DFT results

With r²SCAN, we obtain for MgZnO2(Pmc21):W_Mg 12.5%, 2.6×10²¹ cm⁻³ (ordered-alloy model without spin-orbit coupling, periodic arrangement of neutral dopant atoms, undoped bulk r2SCAN cell dimensions) (remark: not checked against measurements; the host is distorted throughout the cell) a minority-channel W d-level centroid in the conduction band, E − E_VBM of 5.00 eV, a minimum energy of the minority-spin W d band within the conduction band, measured from the valence-band edge of 3.78 eV, an upper edge of the minority-spin W d resonance in the conduction band relative to the VBM of 7.34 eV, an electron filling of the minority-spin tungsten d level within the conduction band of 0.0 % and a W weight of the minority-spin W d level in the CB of 53 %.